Crystal; Case; Theory; Remark; Co 2p3/2 core-level binding energy relative to EF (calibrated against one experimental peak) [eV]
clean Co(0001); "surface Co atom (bonded to 9 Co, and to O of the adsorbate; 0.1 Å above the adsorbate-free surface's top heavy atom; one of 5 alike) beside the adsorbed product of the step MoO2Cl2 → MoOCl2* + O*, adsorption density 1.19 nm⁻²"; RPBE ΔSCF on r2SCAN+rVV10 geometries; "its lab check passed, but had no case like this; its calibration, in a metal, may not carry over; the product may have lower forms; about the mean of a spin-split line"; 778.32
uncovered (111) face of CoSi2 with a terminal silicon–cobalt–silicon trilayer; "surface Co atom (bonded to 7 Si, and to B of the adsorbate; 0.6 Å below the adsorbate-free surface's top heavy atom) beside intact adsorbed BCl3, adsorption density 0.91 nm⁻²"; r2SCAN ΔSCF on r2SCAN+rVV10 geometries; "its lab check passed, but had no case like this; its calibration, in a metal, may not carry over; at best metastable, as a reacted form is lower"; 778.93